DFT results

crystal; space group; system; theory; remark; result; experiment
ZrTi3O8; C222; -1% uniaxial strain along [001]; MACE-MPA-0 (machine-learned potential); -; atomic volume 12.6 A^3/atom; -
MnPTe3; -; ultrathin sheet, biaxial strain ε_∥ = +1.5%; LDA; doubtful; strain energy E_s 3.699 meV atom⁻¹; -
ordered Ge0.4Si0.6; C2/m; -; GFN1-xTB (tight binding); -; calculated electronic band gap 0.26 eV; -
FeCoNi2; C2/m; -; PBE; -; magnetization M 1.43 μB/atom; -
ordered Ge0.375Si0.625; Cm; uniaxially strained by +2% along [100]; PBEsol; -; "directional harmonic mean hole mass ⟨1/m_h*⟩⁻¹ 0.166 m0; strain energy E_s 3.897 meV atom⁻¹; applied uniaxial stress (σ > 0 for tension) 3.089 GPa"; -
PtS; P42/mmc; +0.5% biaxial strain in the (100) plane; r²SCAN; -; calculated electronic band gap 0.76 eV; unstrained PtS (P42/mmc): band gap = 0.64 eV (thermal gap)
NbWMo2S8; Imm2; -1.5% (010) biaxial strain; PBE+D3(BJ); -; "strain energy E_s 7.417 meV atom⁻¹; average in-plane stress (σ_xx + σ_yy)/2 (tensile > 0) -4.387 GPa"; -
Ba3VMnO8; R3m; lattice fixed to that of Sr3VMnO8; PBEsol; -; magnetization M 0.15 μB/atom; -
Ge3NbO8; P-4m2; lattice fixed to that of Hf3NbO8; PBEsol; -; near-Fermi-level density of states (DOS, window half-width ≈ 0.4 eV) 0.148 states/eV per atom; -
Cu3Au-type TiZn3; -; lattice fixed to that of VZn3; PET-OMat-S (machine-learned potential); -; lowest Γ-point phonon frequency excluding acoustic modes (imaginary reported as negative) 158.0 1/cm; -
NaAg3Li4S4; P-43m; +1% (001) biaxial strain; PBEsol; -; calculated electronic band gap 0.90 eV; -
LiBaGaP2; I-4m2; +1% uniaxial strain along [001]; MACE-MPA-0 (machine-learned potential); -; atomic volume 22.1 A^3/atom; -